Calculated properties

1. CdHgSeTe (space group P3m1): r2SCAN meta-GGA (remark: without LO-TO splitting) top zone-centre optical mode 178 cm⁻¹
2. RhPtAl$_2$ (space group Cmmm), in the RhNiAl$_2$ lattice: r2SCAN meta-GGA (remark: without LO-TO splitting) top zone-centre optical mode 376 cm⁻¹